DFT results

C15H30InN3O3S3 in P-1 was studied in LDA (remark: doubtful), where its harmonic mean of the directional hole effective masses equals 4.808 m_0.

LiAgPbN2 in P-4m2 was studied in PBEsol, where its compression modulus equals 85 GPa.

Within PBEsol, TiWCo9Cu in R3m (under uniaxial strain of +1.5% in the [1-100] direction, other dimensions fixed) is found to have an average nearest-neighbor distance of 2.467 Å, a shortest W–neighbor distance in the first coordination shell of 2.456 Å and a maximum distance from W to its first-shell neighbors of 2.558 Å.

Within PBEsol+DMFT, Ti6O in P-31c (biaxially strained by +2% in the (0001) plane) is found to have a largest long-lived d-shell local moment in the paramagnetic state of 0.083 μ_B, an instantaneous d-shell moment (maximum over sites) of 1.653 μ_B and a mass enhancement factor of 1.242.

MnAlB in C2/m was studied in PBEsol, where its compression modulus equals 197 GPa.

C5H5BrClN in Pca21 (at 1 GPa) was studied in HISS, where its calculated minimum direct energy gap equals 4.551 eV.

Within PET-MAD-S 1.6+D3(BJ) (machine-learned potential), MgZn3S4 in P-43m is found to have a VRH shear modulus G of 29.45 GPa, a VRH Young's modulus of 77.87 GPa, a C11 of 96.19 GPa, a C12 of 61.41 GPa, a C44 of 41.91 GPa and a Poisson's ratio (Voigt–Reuss–Hill average) of 0.322.

Within MACE-MPA-0 (machine-learned potential), CaCePd2As2 in Pmma is found to have a configurational energy (P-3m1 ordering taken as zero) of 22.14 meV per atom.